Computed values

Within MACE-MPA-0 (machine-learned potential), HfNbN2 (P-6m2) is found to have a modulus of rigidity (Hill average) of 51.71 GPa, an aggregate Young's modulus Y (VRH) of 141.8 GPa, an elastic stiffness constant C11 of 223.9 GPa, an elastic stiffness constant C12 of 169.9 GPa, an elastic stiffness constant C13 of 122.1 GPa and an elastic stiffness constant C33 of 391.1 GPa.
Within PET-MAD-S 1.6+D3(BJ) (machine-learned potential), ordered GaTe0.5Se0.25S0.25 (P3m1) is found to have a modulus of rigidity (Hill average) of 19.13 GPa, an aggregate Young's modulus Y (VRH) of 47.31 GPa, an elastic stiffness constant C11 of 86.56 GPa, an elastic stiffness constant C12 of 22.60 GPa, an elastic stiffness constant C13 of 10.26 GPa and an elastic stiffness constant C33 of 36.97 GPa.
Within PET-MAD-S 1.6 (machine-learned potential), CsSnClI2 (Pmmm) is found to have a modulus of rigidity (Hill average) of 7.58 GPa, an aggregate Young's modulus Y (VRH) of 19.92 GPa, a Hill-averaged Poisson ratio of 0.313, a longitudinal wave velocity of the polycrystalline aggregate of 2.561 km s⁻¹, a transverse wave speed cT in a polycrystalline solid of 1.336 km s⁻¹ and a θD from elastic constants of 127.8 K.
Within PET-OMat-S (machine-learned potential), FePtNi6 (Pmm2) is found to have a modulus of rigidity (Hill average) of 76.03 GPa and an aggregate Young's modulus Y (VRH) of 201.3 GPa.
Within GGA-PBEsol, cubic PbHfO3 (Pm-3m) is found to have a modulus of rigidity (Hill average) of 97.78 GPa, an aggregate Young's modulus Y (VRH) of 250.3 GPa, an elastic stiffness constant C11 of 371.2 GPa, an elastic stiffness constant C12 of 98.40 GPa and an elastic stiffness constant C44 of 78.05 GPa.
Y4As2Se3 (P-6m2) was studied in MACE-MPA-0+D3(BJ) (machine-learned potential), where its modulus of rigidity (Hill average) equals 14.89 GPa, its aggregate Young's modulus Y (VRH) equals 40.73 GPa, its elastic stiffness constant C11 equals 78.83 GPa, its elastic stiffness constant C12 equals 52.91 GPa, its elastic stiffness constant C13 equals 26.30 GPa and its elastic stiffness constant C33 equals 92.19 GPa.
marcasite-type OsP2 was studied in PET-MAD-S 1.6+D3(BJ) (machine-learned potential), where its modulus of rigidity (Hill average) equals 176.5 GPa, its aggregate Young's modulus Y (VRH) equals 398.6 GPa, its Hill-averaged Poisson ratio equals 0.129, its longitudinal wave velocity of the polycrystalline aggregate equals 6.553 km s⁻¹, its transverse wave speed cT in a polycrystalline solid equals 4.276 km s⁻¹ and its θD from elastic constants equals 572.7 K.
Within DFT-LDA, Hg3SeTe2 (Imm2) (remark: doubtful) is found to have a modulus of rigidity (Hill average) of 14.45 GPa, an aggregate Young's modulus Y (VRH) of 39.51 GPa, a Hill-averaged Poisson ratio of 0.367, a longitudinal wave velocity of the polycrystalline aggregate of 2.911 km s⁻¹, a transverse wave speed cT in a polycrystalline solid of 1.334 km s⁻¹ and a θD from elastic constants of 141.1 K.
LiMg2Cd3O8 (R3m) was studied in SevenNet-0 (machine-learned potential), where its modulus of rigidity (Hill average) equals 24.20 GPa, its aggregate Young's modulus Y (VRH) equals 65.96 GPa, its elastic stiffness constant C11 equals 119.3 GPa, its elastic stiffness constant C12 equals 68.84 GPa, its elastic stiffness constant C13 equals 59.86 GPa and its elastic stiffness constant C33 equals 109.0 GPa.
open-framework Si (Si24) (Cmcm) was studied in EDIP (force field), where its modulus of rigidity (Hill average) equals 25.66 GPa, its aggregate Young's modulus Y (VRH) equals 70.42 GPa, its energy relative to the diamond cubic phase equals 176.1 meV/atom, its Hill-averaged Poisson ratio equals 0.372, its Vickers hardness predicted by an empirical model equals 3.875 GPa and its longitudinal wave velocity of the polycrystalline aggregate equals 7.763 km s⁻¹. As measured, Si (Fd-3m) has a Young's modulus of 179 GPa, a Poisson's ratio of 0.23 (substrate, approximate) and a longitudinal speed of sound of 8.43 km/s (approximate, anisotropic). As measured, Si (cubic, Fd-3m) has a Knoop hardness of 1150 kgf/mm² (298 K). As measured, Si (diamond cubic, Fd-3m) has a shear modulus of 63.7 GPa (300 K, square root of c44(c11-c12)/2 from single-crystal constants).
Ca2CdCuS4 (P4/mmm) was studied in PET-OMAD-S (machine-learned potential), where its modulus of rigidity (Hill average) equals 33.63 GPa, its aggregate Young's modulus Y (VRH) equals 87.00 GPa, its elastic stiffness constant C11 equals 144.0 GPa, its elastic stiffness constant C12 equals 32.89 GPa, its elastic stiffness constant C13 equals 32.55 GPa and its elastic stiffness constant C33 equals 147.6 GPa.
Within GGA-PBEsol, CaPbC2O6 (R-3) is found to have a modulus of rigidity (Hill average) of 25.63 GPa, an aggregate Young's modulus Y (VRH) of 69.03 GPa, an elastic stiffness constant C11 of 141.0 GPa, an elastic stiffness constant C12 of 64.57 GPa and an elastic stiffness constant C13 of 59.02 GPa.
Within MACE-MPA-0 (machine-learned potential), Ba2HgO3 (C2/c) is found to have a modulus of rigidity (Hill average) of 20.87 GPa, an aggregate Young's modulus Y (VRH) of 55.42 GPa, a Hill-averaged Poisson ratio of 0.328, a longitudinal wave velocity of the polycrystalline aggregate of 3.429 km s⁻¹, a transverse wave speed cT in a polycrystalline solid of 1.735 km s⁻¹ and a θD from elastic constants of 210.2 K.
ordered Sn0.25Si0.25Ge0.5 (P-4m2) was studied in optB88-vdW (remark: doubtful: differences from other cells or methods may come from unequal k-meshes, smearings or other settings), where its modulus of rigidity (Hill average) equals 37.33 GPa, its aggregate Young's modulus Y (VRH) equals 91.58 GPa, its elastic stiffness constant C11 equals 108.5 GPa, its elastic stiffness constant C12 equals 20.73 GPa, its elastic stiffness constant C13 equals 37.55 GPa and its elastic stiffness constant C33 equals 93.71 GPa.
Within MACE-MPA-0 (machine-learned potential), In2TlAlSbAs3 (Cm) is found to have a modulus of rigidity (Hill average) of 19.05 GPa and an aggregate Young's modulus Y (VRH) of 50.47 GPa.
Within PBE+D3(BJ), SbBiSe2Te (R3m) is found to have a modulus of rigidity (Hill average) of 25.14 GPa, an aggregate Young's modulus Y (VRH) of 62.34 GPa, an elastic stiffness constant C11 of 86.32 GPa, an elastic stiffness constant C12 of 22.06 GPa, an elastic stiffness constant C13 of 26.31 GPa and an elastic stiffness constant C33 of 48.46 GPa.
Within GFN1-xTB (tight binding), MoSSe (P-3m1) (remark: doubtful: it relaxed to a cell whose proportions differ from the given one's by over 8%) is found to have a modulus of rigidity (Hill average) of 22.70 GPa, an aggregate Young's modulus Y (VRH) of 58.77 GPa, an elastic stiffness constant C11 of 135.8 GPa, an elastic stiffness constant C12 of 35.77 GPa and an elastic stiffness constant C13 of 10.57 GPa.
Within MEAM (force field), FeCo3 (P-3m1) (P-3m1 order with 25% unlike pairs) is found to have a modulus of rigidity (Hill average) of 79.05 GPa, an aggregate Young's modulus Y (VRH) of 209.7 GPa, a highest zone-center phonon frequency of the computed cell of 294.9 cm^-1 and an E − E(P-6m2 ordering) of -0.081 meV/atom.
ZrSiN2O (Cc) was studied in GGA-PBE, where its modulus of rigidity (Hill average) equals 47.96 GPa, its aggregate Young's modulus Y (VRH) equals 127.7 GPa, its Hill-averaged Poisson ratio equals 0.331, its longitudinal wave velocity of the polycrystalline aggregate equals 7.402 km s⁻¹, its transverse wave speed cT in a polycrystalline solid equals 3.720 km s⁻¹ and its θD from elastic constants equals 496.6 K.
Within PET-OMAD-S (machine-learned potential), Ge3Si8C (Cm) is found to have a modulus of rigidity (Hill average) of 40.30 GPa, an aggregate Young's modulus Y (VRH) of 104.0 GPa, a Hill-averaged Poisson ratio of 0.290, a longitudinal wave velocity of the polycrystalline aggregate of 6.538 km s⁻¹, a transverse wave speed cT in a polycrystalline solid of 3.554 km s⁻¹ and a θD from elastic constants of 436.9 K.
Ni4GeSi3 (R3) was studied in MACE-MPA-0 (machine-learned potential), where its modulus of rigidity (Hill average) equals 55.21 GPa, its aggregate Young's modulus Y (VRH) equals 149.8 GPa, its elastic stiffness constant C11 equals 264.8 GPa, its elastic stiffness constant C12 equals 131.6 GPa, its elastic stiffness constant C13 equals 137.2 GPa and its elastic stiffness constant C33 equals 230.1 GPa.
wurtzite GaSb was studied in MACE-MPA-0 (machine-learned potential), where its modulus of rigidity (Hill average) equals 26.51 GPa, its aggregate Young's modulus Y (VRH) equals 67.50 GPa, its elastic stiffness constant C11 equals 86.03 GPa, its elastic stiffness constant C12 equals 35.65 GPa, its elastic stiffness constant C13 equals 24.96 GPa and its elastic stiffness constant C33 equals 103.6 GPa. In the lab, GaSb (phase not stated) shows a shear modulus of 34.2 GPa (isotropic average). In the lab, GaSb (zincblende, F-43m) shows a Young's modulus of 88 GPa (isotropic polycrystal average).
Within PET-OMat-S (machine-learned potential), SiGe (P63/mmc) is found to have a modulus of rigidity (Hill average) of 14.36 GPa, an aggregate Young's modulus Y (VRH) of 39.83 GPa, a relative energy vs. the Pm polymorph of 363.4 meV/atom, a Hill-averaged Poisson ratio of 0.387, a longitudinal wave velocity of the polycrystalline aggregate of 4.144 km s⁻¹ and a transverse wave speed cT in a polycrystalline solid of 1.778 km s⁻¹.
Within MACE-MPA-0 (machine-learned potential), Ga5AlN6 (R3) is found to have a modulus of rigidity (Hill average) of 102.6 GPa, an aggregate Young's modulus Y (VRH) of 253.3 GPa, an elastic stiffness constant C11 of 312.7 GPa, an elastic stiffness constant C12 of 105.7 GPa, an elastic stiffness constant C13 of 59.68 GPa and an elastic stiffness constant C33 of 351.5 GPa.